Computed values

When FeGaF5 [C2/m] is calculated with r²SCAN+U, the D_calc is 4.18 g cm⁻³ and the formation energy with respect to competing phases is 27 meV atom⁻¹.
When Ba3Al2Ge3 [P-62m] is calculated with vdW-DF3-opt2, the mean atomic volume is 30.3 Å^3/atom.
When BaTeF6 [R-3] is calculated with HSE, the calculated band-gap energy is 5.00 eV.
When Hf2CN [R-3m] is calculated with Ziman's formula (on r²SCAN's electron-phonon coupling, with PBEsol's spin-orbit correction), the phonon-limited TCR at room temperature (r2SCAN, including any SOC correction) is 0.457 % per K.
We ran r²SCAN on Zn8Si18O41(BO3)2 [C2] and found that its mean atomic volume is 13.9 Å^3/atom.
We ran phonons at Γ and the response to a field (r²SCAN) on cubic Mg2Ge (temperature: 600, bands: hse06, carriers: electrons, doping: 19) and found that its relative permittivity ε_r (static, AMSET input) is 19.6 and its effective polar phonon energy is 33 meV.
We ran r²SCAN on Na4Ba3Ge2N6 [C2/m] and found that its B_0 is 69 GPa.
When 3R-CuAlO2 (temperature: 300, grain: 20) is calculated with Boltzmann equation in r²SCAN+U, the average lattice thermal conductivity at room temperature from the Boltzmann transport equation with r2SCAN+U is 61.63 W/mK, the r2SCAN+U BTE phonon thermal conductivity κ_ph in the direction of poorest heat conduction at room temperature is 55.95 W/mK, the κ_L,max/κ_L,min at room temperature from the r²SCAN+U phonon BTE is 1.30, the average frequency-normalised phonon broadening at room temperature from r2SCAN+U Boltzmann transport calculations is 1.80 %, the wave-like tunneling fraction of the lattice thermal conductivity at room temperature from the Boltzmann transport equation with r2SCAN+U is 0.28 % and the average lattice thermal conductivity at room temperature for a grain size of 20 nm (r2SCAN+U) is 16.5 W/mK. When it is measured, the thermal conductivity is 3.5 W/(m K) (delafossite, 298 K, bulk material).
We ran r²SCAN on Ca2ScNbO6 [R3] and found that its ε(0) is 26.6.
When Bi2S3 [R-3m] is calculated with r²SCAN+rVV10, the D_calc is 6.52 g cm⁻³, the formation energy with respect to competing phases is 33 meV atom⁻¹ and the cohesive energy (E_coh) is 3.29 eV per atom. In the lab, Bi2S3 (Pnma) shows a cohesive energy of 1393.7 kJ/mol (298.15 K, enthalpy of atomisation at 298 K). In the lab, Bi2S3 (bismuthinite, Pnma) shows a density of 6.88 g/cm³ (single crystal, X-ray density, X-ray diffraction).
When CdBi4 [P21/c] is calculated with r²SCAN+rVV10, the magnetic moment is 0.00 μ_B/atom.
When CaTi2SnO6 [P21/m] is calculated with r²SCAN, the B_0 is 170 GPa.
We ran AMSET without the carriers' screening of phonons (r²SCAN's bands fitted to HSE06's, with spin-orbit coupling) on Li2HgSnTe4 [I-42m] (temperature: 600, bands: hse06, carriers: electrons, doping: 19) and found that its n-type carrier mobility at 600 K computed with AMSET is 71 cm²/Vs, its μ_e (AMSET, 600 K, second-best axis) is 72 cm²/Vs, its polar optical phonon (POP) fraction of intrinsic electron scattering at 600 K is 94 %, its intrinsic electron–polar-phonon scattering rate at 600 K is 109.5 per ps, its electron mobility at n = 10¹⁹ cm⁻³ and 600 K (AMSET) is 63 cm²/Vs and its n-type electrical conductivity from AMSET at a carrier density of 10¹⁹ cm⁻³ and T = 600 K is 101 S/cm.
When Mg3Bi2 [Ia-3] is calculated with r²SCAN, the enthalpy of formation is -0.33 eV per atom. In experiments on Mg3Bi2 (P-3m1), the formation enthalpy is -36.5 kcal/mol.
When Sr4TiTa3O12 [P4/mmm] is calculated with r²SCAN, the mean atomic volume is 12.9 Å^3/atom.
We ran r²SCAN on ZnGaGeN3 [P21] and found that its D_calc is 6.07 g cm⁻³, its formation energy with respect to competing phases is 3 meV atom⁻¹ and its cohesive energy (E_coh) is 4.17 eV per atom.
We ran r²SCAN+U with independent particles and r²SCAN+U's gap on TiVO3 [R32] and found that its polarization anisotropy of the absorption onset is 0.03 eV, its IPA optical dielectric constant is 12.41, its linear absorption coefficient at a wavelength of 589 nm is 39.89 per μm and its theoretical maximum solar cell efficiency for a film 30 nm thick is 16.0 %.
We ran r²SCAN+rVV10, with independent particles on BiInS2 [P63/mcm] and found that its film extinction coefficient at 193 nm is 1.80 and its n_film(193 nm) is 1.93.
When the (111) surface of LiZr3TaN6 [C2] is calculated with r²SCAN, the surface energy is 1.41 J/m².
We ran HSE06, intrinsic part, bands filled at 300 K on Bi4Te [P-3m1] and found that its spin Hall conductivity σ_SH from the HSE06 hybrid functional is 773 ħ/e S/cm and its HSE06 spin Hall conductivity with spin polarization parallel to the spin current is 207 ħ/e S/cm.
When BiInO3 [R3c] is calculated with r²SCAN, the shear modulus is 31 GPa and the Young's modulus of elasticity is 84 GPa.
When Cr9C7N2 [P-6m2] is calculated with r²SCAN, the magnetic moment is 0.00 μ_B/atom.
When the (210) face of CuSb2 [Fm-3m] is calculated with r²SCAN+rVV10, the vacuum work function is 4.41 eV.
When ThCr2Si2-type ScCo2Si2 is calculated with r²SCAN, the r2SCAN resistivity of a square wire of width 8 nm at room temperature is 19.1 μΩ cm.
We ran r²SCAN on Sc3CoGa11 [P4/mmm] and found that its D_calc is 6.50 g cm⁻³, its formation energy with respect to competing phases is 1 meV atom⁻¹, its cohesive energy (E_coh) is 3.68 eV per atom and its total DOS at the Fermi energy is 0.34 per eV per atom.
We ran r²SCAN+rVV10 on In7Se2S7 [P-3m1] and found that its shear modulus is 16 GPa and its Young's modulus of elasticity is 41 GPa.
We ran phonons at Γ and the response to a field (r²SCAN) on RbRaYWO6 [F-43m] (temperature: 900, bands: hse06, carriers: electrons, doping: 19) and found that its relative permittivity ε_r (static, AMSET input) is 32.2 and its effective polar phonon energy is 69 meV.
When MnSi3P5 [P1] is calculated with HSE, the calculated band-gap energy is 1.57 eV.
When Bi4Cr3RhO12 [R3] is calculated with r²SCAN+U, the D_calc is 8.83 g cm⁻³ and the formation energy with respect to competing phases is 31 meV atom⁻¹.
When CdSn4Te5 [P3m1] is calculated with r²SCAN+rVV10, the mean atomic volume is 33.0 Å^3/atom.
When CaBiF6 [R-3] is calculated with r²SCAN, the B_0 is 7 GPa.
When Be4Si3P2Se3 [P-4m2] is calculated with HSE06 with spin-orbit coupling where it matters, at 300 K, the n-type DOS effective mass m_d* at the HSE06 level is 0.48 m0.